Q: What does DFT (r2SCAN) give for triclinic V-W-Al compound V3WAl [P-1]?
A: The V 3d PDOS at EF (states/eV/V atom) is 0.99, the W 5d PDOS at EF (states/eV/W atom) is 0.40 and the Al 3p PDOS at EF (states/eV/Al atom) is 0.24.

Q: What does r²SCAN+rVV10 give for La4BiAsTe2 [P2/m]?
A: The Te 5s PDOS at EF (states/eV/Te atom) is 0.003 and the Te 5p PDOS at EF (states/eV/Te atom) is 0.069.

Q: What does DFT (r2SCAN) give for hexagonal Pu-Ni compound PuNi5 [P6/mmm]?
A: The Pu 6d PDOS at EF (states/eV/Pu atom) is 0.32, the Pu 5f PDOS at EF (states/eV/Pu atom) is 1.63 and the Ni 3d PDOS at EF (states/eV/Ni atom) is 0.59.

Q: What does DFT (r2SCAN) give for hexagonal Ti4PN3 [P6_3/mmc]?
A: The Ti 3d PDOS at EF (states/eV/Ti atom) is 0.49, the P 3p PDOS at EF (states/eV/P atom) is 0.086 and the N 2p PDOS at EF (states/eV/N atom) is 0.059.

Task: estimate the DFT (r2SCAN) result for tetragonal cerium rhodium aluminum silicide CeRhAl4Si2 [P4/mmm].
Answer: Ce 5d PDOS at EF (states/eV/Ce atom) 0.37, Ce 4f PDOS at EF (states/eV/Ce atom) 1.06, Rh 4d PDOS at EF (states/eV/Rh atom) 0.066, Al 3p PDOS at EF (states/eV/Al atom) 0.17 and Si 3p PDOS at EF (states/eV/Si atom) 0.17

Task: estimate the DFT (r2SCAN) result for monoclinic zirconium titanium palladium phosphide Zr2TiPd4P4 [Pm].
Answer: Zr 4d PDOS at EF (states/eV/Zr atom) 0.18, Ti 3d PDOS at EF (states/eV/Ti atom) 0.38, Pd 4d PDOS at EF (states/eV/Pd atom) 0.072 and P 3p PDOS at EF (states/eV/P atom) 0.068

Task: estimate the DFT (r2SCAN) result for orthorhombic Ti-Pd-Al compound Ti3Pd2Al [Cmmm].
Answer: Ti 3d PDOS at EF (states/eV/Ti atom) 0.96, Pd 4d PDOS at EF (states/eV/Pd atom) 0.26 and Al 3p PDOS at EF (states/eV/Al atom) 0.29

Q: What does DFT (r2SCAN) give for monoclinic La-Ru-Ag compound La6Ru2Ag [C2/m]?
A: The La 5d PDOS at EF (states/eV/La atom) is 0.69, the La 4f PDOS at EF (states/eV/La atom) is 0.079, the Ru 4d PDOS at EF (states/eV/Ru atom) is 0.32 and the Ag 4d PDOS at EF (states/eV/Ag atom) is 0.056.